Calculated properties

compound; space group; functional; remark; result
Nb6MoCo; I4/mmm; DFT-r2SCAN; -; mean atomic volume 16.9 Å³ per atom
Cs2TlScF6; Fm-3m; DFT-r2SCAN; -; "mean Bader effective charge QB of Cs 0.92 e; mean Bader effective charge QB of Tl 0.88 e; mean Bader effective charge QB of Sc 2.22 e; mean Bader effective charge QB of F -0.82 e"
Mn2Ga; Pnma; DFT-r2SCAN; -; "elastic modulus c11 140 GPa; elastic modulus c12 42.6 GPa; elastic modulus c13 23.3 GPa; elastic modulus c22 125 GPa; elastic modulus c23 62.5 GPa; elastic modulus c33 174 GPa"
La4BBr5; C2/m; r2SCAN+rVV10; -; "Br 4p orbital occupancy per atom 5.3; mean energy of the filled bromine 4p states measured from the Fermi level -5.16 eV"
nickel monosilicide (NiSi); Pmmn; DFT-r2SCAN; -; "elastic modulus c11 185 GPa; elastic modulus c12 182 GPa; elastic modulus c13 128 GPa; elastic modulus c22 251 GPa; elastic modulus c23 129 GPa; elastic modulus c33 442 GPa"
ZrTiRh6; P63/mmc; DFT-r2SCAN; metallic, and in good metals electrons carry most of the heat; "K/μ 2.16; longitudinal speed of sound 5.98 km/s; S-wave velocity VS 3.20 km/s; Debye sound velocity vD 3.57 km/s; Debye temp. 435 K; minimum lattice thermal conductivity κ_min 1.2 W/(m K)"
Cs4Rb2Zn2O5; Cm; r2SCAN + spin-orbit coupling; -; "spin-orbit-induced spin splitting in the valence band 3 meV; spin splitting of the conduction band 0.00 meV"
TaRh5Ga4; P4/mmm; DFT-r2SCAN; -; "Ga 4p orbital occupancy per atom 2.1; mean energy of the filled gallium 4p states measured from the Fermi level -4.83 eV"
lanthanum vanadium trioxide (LaVO3); Imma; r2SCAN+U; -; "absolute value of eQV_zz/h at the vanadium nucleus 7.53 MHz; V NQR frequency ν_NQR (highest line) 1.46 MHz"
SrCu5Ga2; Immm; DFT-r2SCAN; -; "Bader volume averaged over Sr sites 17.9 Å3; Bader volume averaged over Cu sites 15.5 Å3; Bader volume averaged over Ga sites 17.2 Å3"
Y3Ru2Rh; P4/mmm; DFT-r2SCAN; -; "elastic modulus c11 208 GPa; elastic modulus c12 77.7 GPa; elastic modulus c13 72.1 GPa; elastic modulus c33 212 GPa; elastic modulus c44 39.9 GPa; elastic modulus c66 39.8 GPa"
CaMo2Si2C; P4/mmm; DFT-r2SCAN; -; "450 nm reflectance 45 %; 550 nm reflectance 55 %; 633 nm reflectance 59 %; 650 nm reflectance 58 %"
Nb2FeSi3; P63/mmc; DFT-r2SCAN; -; "imaginary part of the interband dielectric function at 0.5 eV 70; imaginary part of the interband dielectric function at 0.75 eV 45; imaginary part of the interband dielectric function at 1 eV 27; imaginary part of the interband dielectric function at 1.25 eV 21; imaginary part of the interband dielectric function at 1.5 eV 23; imaginary part of the interband dielectric function at 2 eV 28"
KTbS2; R-3m; r2SCAN+rVV10; 4f levels left out; calculated band-gap energy 2.60 eV
Ti2W2Mn; I4/mmm; DFT-r2SCAN; -; "450 nm reflectance 52 %; 550 nm reflectance 54 %; 633 nm reflectance 54 %; 650 nm reflectance 53 %"
CaPd2P; Cmcm; DFT-r2SCAN; -; "Ca 3d projected DOS at the Fermi level (states/eV per Ca atom) 0.23; Pd 4d projected DOS at the Fermi level (states/eV per Pd atom) 0.25; P 3p projected DOS at the Fermi level (states/eV per P atom) 0.44"